Calculated properties

Task: estimate the r²SCAN+rVV10 result for one vanadium atom on an unsupported 1H-MoS2 monolayer with two neighbouring sulfur vacancies on the upper side (as adsorbed, incident from above) (remark: this method missed its lab check).
Answer: signed height from the midplane of the layer, positive above 1.88 Å

Task: estimate the r²SCAN+rVV10 result for single Sb atom on S-deficient freestanding monolayer 1H-MoS2, one S atom removed from the top surface (relaxed adsorption configuration, approached from below) (remark: this method missed its lab check).
Answer: signed height from the midplane of the layer, positive above -3.98 Å

Q: What does r²SCAN+rVV10 give for one Mn atom on free-standing monolayer 1H-MoSe2 with O in place of one Se of the upper face (where it lands from below) (remark: this method missed its lab check)?
A: The signed height from the midplane of the layer, positive above is -3.33 Å.

Task: estimate the r²SCAN+rVV10 result for single Ni adatom on a free-standing h-BN monolayer containing a single N vacancy (as adsorbed, incident from above) (remark: this method missed its lab check).
Answer: signed height from the midplane of the layer, positive above 1.32 Å

Q: What does r²SCAN+rVV10 give for single Ti atom on unsupported 1H-phase MoS2 monolayer with a Mo vacancy and three of the S atoms bonded to it also missing, cut from the upper face (as adsorbed, incident from above) (remark: this method missed its lab check)?
A: The signed height from the midplane of the layer, positive above is -0.17 Å.

Q: What does r²SCAN+rVV10 give for single Cs atom on S-deficient freestanding monolayer 1H-WS2, one S atom removed from the top surface (relaxed adsorption configuration, approached from below) (remark: this method missed its lab check)?
A: The signed height from the midplane of the layer, positive above is -4.40 Å.

Task: estimate the r²SCAN+rVV10 result for single Pb atom on unsupported 1H-phase MoS2 monolayer with a Mo vacancy and three of the S atoms bonded to it also missing, cut from the upper face (relaxed adsorption configuration, approached from below) (remark: this method missed its lab check).
Answer: signed height from the midplane of the layer, positive above -2.79 Å

Task: estimate the r²SCAN+rVV10 result for single Fe adatom on a free-standing h-BN monolayer containing a single N vacancy (relaxed adsorption configuration, approached from below) (remark: this method missed its lab check).
Answer: signed height from the midplane of the layer, positive above -1.39 Å

Task: estimate the r²SCAN+rVV10 result for one Au atom on suspended single-layer 1H-MoS2 with one O substituting for S on the upper side (relaxed adsorption configuration, approached from below) (remark: this method missed its lab check).
Answer: signed height from the midplane of the layer, positive above -3.83 Å

Q: What does rev-vdW-DF2 give for one In atom on suspended single-layer 1H-TaS2 with one O substituting for S on the upper side (transition-state structure for through-plane migration across the sheet)?
A: The signed height from the midplane of the layer, positive above is -2.02 Å, the net atomic charge of In from Bader analysis is 1.03 e, the atomic moment of indium by Hirshfeld analysis is 0.00 Bohr magnetons, the net spin moment is 0 Bohr magnetons, the d_min(In–S) is 2.35 Å and the d_min(In–Ta) is 3.01 Å.

Task: estimate the r²SCAN+rVV10 result for single Pb atom on freestanding h-BN monolayer with a 21.8° tilt grain boundary of pentagon-heptagon (5-7) pairs containing B-B bonds (relaxed adsorption configuration, approached from below) (remark: this method missed its lab check).
Answer: signed height from the midplane of the layer, positive above -2.71 Å